Computed values

Crystal	Symmetry	System	Theory	Remark	Substitutional energy [eV]
Al₃Ga₅As₆Sb₂	Pm	tellurium replacing antimony (next to 1 Al and 3 Ga), site fraction 1/4	DFT-LDA	doubtful: it includes the strain energy of another functional's geometry	0.32
MoSc₅N₆	C2/m	phosphorus replacing nitrogen (site 2 of 2), site fraction 1/18	HSE	doubtful: the cells may differ in a second way, such as a distortion that only some of them made, so their differences needn't come from the stated change	2.96
MoNbTa₂Se₈	P6̄m2	antimony replacing niobium, site fraction 1/4	r2SCAN+D3(BJ)	doubtful: the cells may differ in a second way, such as a distortion that only some of them made, so their differences needn't come from the stated change	3.98
Fe₄ZrHf₃	P4/mmm	cobalt replacing iron (next to 4 Hf and 4 Zr), site fraction 1/16	r²SCAN	doubtful	-0.86
Pd₂MgCaSi₂	P3̄m1	zinc replacing palladium, site fraction 1/18	HSE	-	1.46
Ga₅Mg₆N	R3̄c	aluminum replacing gallium (10-fold site), site fraction 1/10	SOGGA	doubtful: it includes the strain energy of another functional's geometry	0.47
Al3B2As5	Cm	P substituting for As (next to 2 Al and 2 B), 1 in 25	DFT-LDA	doubtful: it includes the strain energy of another functional's geometry	-0.28
chalcopyrite CdGeAs2	I-42d	Pb substituting for Cd, 1 in 8	AM05	doubtful: it includes the strain energy of another functional's geometry	1.25
Bi₂Pt₃Se₂	I2₁3	lead replacing platinum, site fraction 1/12	TM	doubtful: it includes the strain energy of another functional's geometry	1.58
Zr₃MgO	Pm3̄m	boron replacing oxygen, site fraction 1/8	r²SCAN	-	4.07
Zn₂Pt₇Sr₃	C2/m	gallium replacing zinc, site fraction 1/6	GGA-PBEsol	-	-0.49
InHf₂Ba₃O₉	P3̄m1	calcium replacing barium (site 1 of 2), site fraction 1/6	r²SCAN	-	0.73
Si₄Ge₃Sn	Cmm2	cobalt replacing silicon (next to 1 Ge, 2 Si and 1 Sn), site fraction 1/16	r2SCAN+rVV10	doubtful: it includes the strain energy of another functional's geometry	1.62
cesium tellurite	P3	antimony replacing tellurium, site fraction 1/6	GGA-PBEsol	-	0.77
Bi₂PdSrO₆	R3	antimony replacing bismuth (site 2 of 2), site fraction 1/8	GGA-PBEsol	-	0.27
Zn₇Ru₉Sb₈	Fm3̄m	tin replacing antimony (4-fold site), site fraction 1/8	DFT-LDA	doubtful: it includes the strain energy of another functional's geometry	0.38
PtTe5	Cmmm	Pd substituting for Pt, 1 in 6	PET-OMat-S (machine-learned potential)	-	0.13
CdZn5Se3Te3	Cm	Li substituting for Zn (site 3 of 5), 1 in 15	OFR2	doubtful: it includes the strain energy of another functional's geometry	-0.20
Rh₂MnS₄	I4₁/amd	palladium replacing rhodium, site fraction 1/8	DFT-LDA	doubtful: it includes the strain energy of another functional's geometry	0.89
Ga5As3Sb2	Cm	Te substituting for Sb, 1 in 6	r2SCAN+SOC	doubtful: it includes the strain energy of another functional's geometry	0.49
Ge₄SSe₃	P2₁	iodine replacing selenium (site 1 of 3), site fraction 1/12	optB88-vdW	doubtful: it includes the strain energy of another functional's geometry	0.71
KSrSb	P63/mmc	Ca substituting for K, 1 in 16	r2SCAN+rVV10	doubtful	0.76
chromium gallium carbide MAX phase	-	yttrium replacing chromium, site fraction 1/16	MACE-MPA-0 (machine-learned potential)	-	0.57
Al₆IrSi₂	P31m	platinum replacing iridium, site fraction 1/6	DFT-LDA	doubtful: it includes the strain energy of another functional's geometry	-0.01
D024 TiPt3	P63/mmc	La substituting for Ti (site 2 of 2), 1 in 8	GGA-PBEsol	-	1.03
AlZnCuY₃Mg₃	P6̄	scandium replacing yttrium, site fraction 1/9	r2SCAN+SOC	doubtful: it includes the strain energy of another functional's geometry	0.31
Ag2ZnGeS4	Pmn21	Sb substituting for Zn, 1 in 4	r²SCAN	-	2.87
Ni₄ScLa	F4̄3m	zirconium replacing scandium, site fraction 1/4	HSE	-	0.84
RuZrI₆	P31m	scandium replacing zirconium, site fraction 1/6	DFT-LDA	doubtful: it includes the strain energy of another functional's geometry	-0.43
Sn₄Zn₃CuBa₂	C222	bismuth replacing tin (site 1 of 3), site fraction 1/12	HSE	-	-0.01
SnLaMg	P6₃/mmc	silver replacing magnesium, site fraction 1/12	mBEEF	doubtful: it includes the strain energy of another functional's geometry	-0.26
molybdenum diarsenide	C2/m	calcium replacing molybdenum, site fraction 1/12	MS0	doubtful: it includes the strain energy of another functional's geometry	0.99